* interstitial C in a stack of monoclinic ZrO2(010) between TiN(001) electrodes with 5.5 more O per nm², 1.3 Å from the electrode's outer plane at interface 1, 9.2×10¹³ per cm²: DFT-HSE06 (remark: one site in one model; another form of the defect shifts it differently; only its sign was checked against measurements) electron barrier shift (positive for an increase in effective work function) -0.22 eV
* CoCp adsorbed on Co/Si-terminated CoSi(100): rev-vdW-DF2 net adsorbate charge (Bader partitioning of the electron density) -0.20 e, work function shift on adsorption at 1 adsorbate per 1.17 nm² -0.46 eV, maximum harmonic vibrational wavenumber of the adsorbate 3147 cm^-1
* cubic AlSb in F-43m, cubic, tin replacing aluminum at the intrinsic stacking fault on the (111) plane, charge +1, relative to its site in the bulk on the polar fault's lower-energy side: PBEsol on rescaled r2SCAN geometries (VASP) (remark: not checked against measurements; uncertain by about 0.005 eV from the potential step across the fault) relative energy of the site with local hexagonal stacking 0.5 Å from the fault midplane on the cation-face side -0.004 eV, site energy at 3.1 Å from the fault center toward the anion face (hexagonal stacking) -0.008 eV
* H interstitial in 2:3:1 (In:Ga:Zn) amorphous In-Ga-Zn oxide: HISS (remark: a learned potential made the glass; not checked against measurements; in r2SCAN it would probably ionise first at some sites) standard deviation over sites of the lowest single-hop migration barrier for H moving between metal atoms, charge state -1 0.40 eV
* chlorine substituted for molybdenum at the (103)[010] symmetrical tilt grain boundary in C11b-structured MoSi2, one solute atom per 0.99 nm²: DFT-r2SCAN (remark: not checked against measurements) energy of the solute at its most stable segregation site minus that on a substitutional site in bulk MoSi2 -0.96 eV
* an O vacancy in amorphous In-Ga-Zn oxide (In:Ga:Zn = 1:3:2), 168-atom sample no. 1: HSE06 (relaxed in HSE06) (remark: a learned potential made the glass; not checked against measurements; the RPA puts such levels lower in energy; corrected for the glass's own relaxation) trap depth below EC of the (+2/0) level, with the energetically preferred site taken for each charge -0.11 eV
* SiCl3I adsorbed on Si-terminated IrSi(011) (axes b < a < c): r2SCAN+rVV10//rev-vdW-DF2 (remark: the same calculation in rev-vdW-DF2 missed its lab check) E_ads (negative if bound) -0.69 eV, formation energy relative to HCl(g), SiH4(g), HI(g) and H2(g) -3.83 eV
* CH3CH(CH2)NC(CH3)NCH(CH3)CH3 on Al/Co-terminated CoAl(110): rev-vdW-DF2 net adsorbate charge (Bader partitioning of the electron density) -1.82 e, work function shift on adsorption at 1 adsorbate per 1.6 nm² -0.87 eV, maximum harmonic vibrational wavenumber of the adsorbate 3029 cm^-1
* Y-substituted wurtzite AlN (8.33% cation-site substitution), (0001) film at +2% biaxial strain, one quasi-random Al44Y4N48 cell, single domain: DFT (LDA) (remark: not checked against measurements) piezoelectric coefficient e33 2.31 C m⁻², piezoelectric coefficient e31 -0.62 C m⁻², piezoelectric coefficient e15 -0.24 C m⁻², e31,f -1.63 C m⁻²
* Gd-doped polar orthorhombic HfO2 (Pca2₁) with Gd on 6.25% of cation sites and charge-compensating vacancies on 1.56% of O sites, (001) film at +1% biaxial strain, one quasi-random Hf30Gd2O63 cell, single domain, axis 1 the long one and 3 along the polarization as counted from fluorite: DFT-PBEsol (remark: not checked against measurements) effective d33 of a film clamped by its substrate, along the film normal -4.54 pm/V
* C in Fd-3m, interstitial C next to interstitial C, charge +1, spin 1/2, about C2h symmetry, nucleus: C with 4 C at 1.48 to 1.55 Å, 2.43 Å from the atom with the most spin, mean of 4 alike: DFT-HSE06 isotropic HFCC for ¹³C 6.78 MHz, b(¹³C) (where A∥ = a + 2b) 1.55 MHz, spin density integrated over the atom's Voronoi cell 0.009 electrons, s-projected spin magnetization within the atom's PAW sphere 0.001 electrons, spin-up minus spin-down p occupation in the atom's PAW sphere 0.006 electrons
* breakdown of Rh(C2H5)(CO)2 already adsorbed on rhodium (111) into Rh(CO)2* and C2H5*: RPBE//rev-vdW-DF2 (remark: this method puts whole depositions too far uphill) reaction energy E_rxn, non-interacting separate adsorbates 0.19 eV
* gas-phase reaction SiMe2(NMe2)2 + HF → SiMeF(NMe2)2 + CH4: r2SCAN-D4//PBE0-D3(BJ) enthalpy change of the reaction at 298 K -170.7 kJ/mol
* β-Si3N4(0001) with 6.0 NH2 and 6.0 NH per nm², Hf atom (in AlCl2H5HfN3; bonded to 3 N, and to 4 N of the surface) of the adsorbed product of the step Hf-N-H* + AlCl3 → Hf-N-AlCl2* + HCl (earlier: HfCl4 binds at N-H and loses Cl as HCl, then NH3 replaces the grafted group's Cl with NH2, releasing HCl (three times)), coverage 0.67 per nm²: PBEsol ΔSCF on r2SCAN+rVV10 geometries (remark: its lab check passed, but had no case like this; its calibration, in a metal, may not carry over; the product may have lower forms; less sure for a transition metal in a compound) BE(Hf 4f7/2) relative to E_vac of the surface prior to adsorption (single-line experimental calibration) 19.01 eV
* amorphous Ga-Zn oxide (Ga:Zn = 5:1), O atom (bonded to 2 Ga and 2 Zn; 3.18 Å from the defect) at interstitial H (charge -1; as H on metal; nearest metals Ga at 1.7 Å, Ga at 2.0 Å, Ga at 2.5 Å, Zn at 2.9 Å and Ga at 3.1 Å): LAK on r2SCAN geometries (remark: such values missed their lab check; a learned potential made the glass; usually not the lowest form at this charge) nuclear quadrupole coupling constant C_Q of ¹⁷O -4.30 MHz
* the reaction CH3NH* → CH2NH* + H* on Mo(111): r2SCAN+rVV10//rev-vdW-DF2 (remark: not checked against measurements) reaction energy E_rxn, non-interacting separate adsorbates -0.26 eV
* amorphous InGaZnO4 with a low mass density of 4.75 g cm⁻³, O atom (neighbours Ga at 1.84 Å (which has 3 O), Zn at 1.87 Å (4 O), Zn at 1.92 Å (4 O); 2.97 Å from the defect) at an O vacancy holding one H (charge -1; as H on metal; the missing O was bonded to 1 Ga and 3 Zn; nearest metals Ga at 1.7 Å, Zn at 1.8 Å, Zn at 2.1 Å, Ga at 3.7 Å and In at 3.7 Å): DFT-r2SCAN (remark: not checked against measurements; a learned potential made the glass; it may ionize in a larger cell; metals trap two of the electrons, and in HSE06 such forms are almost never as stable as charge +1; without the cell's charged background, about 0.2 eV higher per unit of positive charge; with the core hole its sign may differ) initial-state contribution to the O 1s binding energy shift from the average over O atoms in the defect-free film -0.77 eV, initial-state ΔBE(O 1s) vs. the same atom without the defect -0.60 eV
* CHF3 adsorption complex on O-terminated TiN(111), with the O overlayer continuing the N sublattice at 1 ML and one third of its atoms bonded to H, coverage 1.08 per nm², intact: r2SCAN+rVV10 (remark: not checked against measurements; an idealized termination) adsorption energy E_ads (negative = exothermic) -0.39 eV
* ZrO2 in P42/nmc, Ir on Zr's site: r2SCAN with HSE06 band edges (remark: a further charge may be stable) q_max (stable charge states) 7 e, minimum stable charge state -3 e
* amorphous SiO2 with 4.1 OH per nm², band of the umbrella of CH3 bonded to Si (mixed with the rock of CH3 bonded to N; 2 modes per cell) at the reacting site before the step O-H* + O-SiMe2(NMe2)* → (O)2SiMe2* + HNMe2 (earlier: SiMe2(NMe2)2 binds at O-H and loses NMe2 as HNMe2), 1.5 nm² cell: r2SCAN+rVV10 (remark: such values missed their lab check in r2SCAN+rVV10; one small patch, and a learned potential made the glass) harmonic wavenumber of the lowest mode in the band 1274 cm^-1, harmonic vibrational frequency of the band's highest mode 1288 cm^-1, harmonic IR band position for out-of-plane polarization 1286 cm^-1, band position (harmonic, electric vector parallel to the surface) 1278 cm^-1
* amorphous Ga2O3, Ga atom (bonded to 5 O; to 4 O without the defect; 3.37 Å from the defect) at an O vacancy (charge +2; the missing O was bonded to 3 Ga; nearest metals Ga at 2.1 Å, Ga at 2.1 Å, Ga at 2.3 Å, Ga at 2.7 Å and Ga at 3.1 Å): DFT-r2SCAN (remark: not checked against measurements; a learned potential made the glass; without the cell's charged background, about 0.2 eV higher per unit of positive charge; with the core hole its sign may differ) initial-state contribution to the Ga 1s binding energy shift from the average over Ga atoms in the defect-free film -0.11 eV, initial-state ΔBE(Ga 1s) vs. the same atom without the defect -0.13 eV
* amorphous phase of In-Ga-Zn-O with 1:2:1 cation stoichiometry, In atom (bonded to 5 O and 1 H; to 6 O without the defect; 2.08 Å from the defect) at an O vacancy holding one H (charge +1; as H on metal; the missing O was bonded to 2 In and 1 Ga; nearest metals In at 2.0 Å, In at 2.1 Å, Ga at 3.0 Å, In at 3.3 Å and Zn at 3.3 Å): LAK on r2SCAN geometries (remark: such values missed their lab check, which had only other elements; a learned potential made the glass) ¹¹⁵In nuclear quadrupole coupling constant (C_Q) 103 MHz
* amorphous InGaZnO4 with an amorphous Al2O3 overlayer, O atom (bonded to 4 Al at 1.77 to 2.11 Å; 4.1 Å from the defect's centre; 4.5 Å into the amorphous Al2O3 from the interface) at an O vacancy (charge +2; 0.4 Å into the amorphous Al2O3 from the interface) in a stack: PBEsol ΔSCF on HSE06 geometries (remark: atoms' shifts narrowly missed their lab check; one small model of the interface; includes a wider rearrangement of the stack; atoms move off their sites) EB(O 1s, with defect) − EB(O 1s, same atom without defect) 1.43 eV, ΔEB^initial(O 1s) vs. the same atom without the defect 1.42 eV, core-hole screening contribution to the O 1s shift with respect to the same atom in the absence of the defect 0.01 eV
* [Al(C2O4)2(H2O)2]⁻(aq), octahedral, singlet, ligand bound by 4 carboxyl O; ligand, in any protonation state: oxalate: B3LYP-D4/C-PCM with no outer waters smallest bond length r(Al–O) to a ligand carboxyl group 1.868 angstrom, maximum bond length d(Al–O) to the ligand's carboxyl oxygen 1.894 angstrom, Al–O(water) bond distance 1.966 angstrom